## C17H14O6 (#2)
r2SCAN+rVV10 results
electron density-of-states effective mass: 7.8 m0
effective conduction band density of states (300 K): 5.4e+20 cm⁻³
spacing of the two lowest CBs: 0.25 eV
hole effective mass: 14 m0
density of states effective mass of holes: 9.5 m0
hole effective density of states (Nv) at 300 K: 7.4e+20 cm⁻³

## Cs2Sn3Sb2S10 (P21/c)
r2SCAN+rVV10 results
5p-projected electron count per Cs site in the occupied bands: 6.0
centre of gravity of the occupied Cs 5p states with respect to the top of the valence band: -7.14 eV
5s-projected electron count per Sn site in the occupied bands: 1.2
centre of gravity of the occupied Sn 5s states with respect to the top of the valence band: -7.75 eV
5p-projected electron count per Sn site in the occupied bands: 2.0
5s-projected electron count per Sb site in the occupied bands: 1.8

## Al5Ni6Mg (#71)
DFT-r2SCAN results
Bader volume averaged over Mg sites: 4.8 Å^3
Bader volume averaged over Ni sites: 18.0 Å^3
Bader volume averaged over Al sites: 6.3 Å^3

## Ag6Zr2Sc (#166)
DFT-r2SCAN results
nearest-neighbour Ag–Ag distance: 2.72 Å
nearest-neighbour Zr–Zr distance: 2.80 Å
dNN(Sc–Zr): 2.96 Å

## InSc3Na4S8 (#166)
DFT-r2SCAN results
electron density-of-states effective mass: 0.50 m0
effective conduction band density of states (300 K): 8.9e+18 cm⁻³
spacing of the two lowest CBs: 0.59 eV
hole effective mass: 0.99 m0
density of states effective mass of holes: 2.3 m0
hole effective density of states (Nv) at 300 K: 8.8e+19 cm⁻³

## Np2RbS6 (#71)
r2SCAN+rVV10 results
absolute value of the spin moment μS at the Np site (SOC included): 3.11 μ_B

## TaTiTe4 (#12)
r2SCAN+rVV10 results
C46: -11.7 GPa

## Ru2SmBa3O9 (#194)
DFT-r2SCAN results
C11: 205 GPa
C12: 81.2 GPa
C13: 92.6 GPa
C33: 200 GPa
C44: 34.6 GPa

## PtPd2Nb (#139)
DFT-r2SCAN results
bare plasma frequency ωpl: 4.83 eV
rms band velocity at the Fermi level: 5.26 ×10⁵ m/s
ρ·λ: 12.0 ×10⁻¹⁶ Ω m²
smallest principal plasma frequency: 3.84 eV
largest principal value of ωp: 5.25 eV
product of bulk resistivity and mean free path (ρ0λ) along the optimal axis: 10.1 ×10⁻¹⁶ Ω m²

## Sc4PdZn3 (P4/mmm)
DFT-r2SCAN results
C11: 132 GPa
C12: 71.2 GPa
C13: 69.8 GPa
C33: 125 GPa
C44: 63.4 GPa
C66: 68.0 GPa

## AlNi4Ca2P3 (#115)
DFT-r2SCAN results
calculated bandgap energy: 0.00 eV

## La6AsP2Se3 (#12)
r2SCAN+rVV10 results
abs. cross section per particle volume (small sphere in water, 400–700 nm): 8.4 μm²/μm³
abs. cross section per particle volume (small sphere in water, 700–1350 nm): 23 μm²/μm³

## Al2GaV2 (#15)
DFT-r2SCAN results
ρλ along the worst axis: 44.8 ×10⁻¹⁶ Ω m²

## Zn2Cu5Ni5 (#12)
DFT-r2SCAN results
bare plasma frequency ωpl: 4.64 eV
rms band velocity at the Fermi level: 4.23 ×10⁵ m/s
ρ·λ: 10.3 ×10⁻¹⁶ Ω m²
smallest principal plasma frequency: 3.72 eV
largest principal value of ωp: 5.19 eV
product of bulk resistivity and mean free path (ρ0λ) along the optimal axis: 8.43 ×10⁻¹⁶ Ω m²

## Pd2SrF8 (#12)
DFT-r2SCAN results
effective mass of holes in the c direction: 0.89 m0
mh* normal to the bc plane: 17 m0
m*h,b: 31 m0

## Al8Rh4Y (#139)
DFT-r2SCAN results
ε2 at 3 eV excluding the intraband (Drude) term: 8.8
ε2 at 5 eV excluding the intraband (Drude) term: 9.6

## MgZrPd2Bi2 (I-42d)
DFT-r2SCAN results
average Bader charge of Mg: 1.60 e
average Bader charge of Zr: 1.65 e
average Bader charge of Pd: -1.22 e
average Bader charge of Bi: -0.40 e

## GaScS2 (#194)
DFT-r2SCAN results
C11: 96.9 GPa
C12: 31.6 GPa
C13: 24.8 GPa
C33: 104 GPa
C44: 25.8 GPa

## Hf2MgSc2 (#164)
DFT-r2SCAN results
EFG tensor eigenvalue Vzz for Sc: -0.03 ×10²¹ V/m²
EFG tensor eigenvalue Vzz for Mg: -1.66 ×10²¹ V/m²
ηQ(Mg): 0.00
magnitude of e²qQ/h at the Mg site: 7.97 MHz
frequency of the uppermost Mg NQR line: 2.39 MHz
EFG tensor eigenvalue Vzz for Hf: 18.1 ×10²¹ V/m²

## Zn3CdCs2F12 (#166)
DFT-HSE06 results
calculated energy gap for one spin direction: 7.31 eV

## Ga4Cu3Ca2 (#69)
DFT-r2SCAN results
EFG tensor eigenvalue Vzz for Ca: -1.65 ×10²¹ V/m²
ηQ(Ca): 0.27
magnitude of e²qQ/h at the Ca site: 1.63 MHz
frequency of the uppermost Ca NQR line: 0.346 MHz
EFG tensor eigenvalue Vzz for Ga: -5.81 ×10²¹ V/m²
ηQ(Ga): 0.03

## Fe11VY (#44)
DFT-r2SCAN results
Y 4d projected DOS at the Fermi level (states/eV per Y atom): 0.26
V 3d projected DOS at the Fermi level (states/eV per V atom): 0.40
Fe 3d projected DOS at the Fermi level (states/eV per Fe atom): 0.34

## Sc2YSb (#63)
r2SCAN+rVV10 results
remark: metallic, and in good metals electrons carry most of the heat
B/G: 1.70
longitudinal sound velocity: 4.99 km/s
transverse elastic wave velocity vt: 2.87 km/s
average sound velocity: 3.18 km/s
TD: 320 K
minimum lattice thermal conductivity: 0.68 W/mK

## Ni2La2Ge (#71)
DFT-r2SCAN results
atomic volume: 20.2 Å3/atom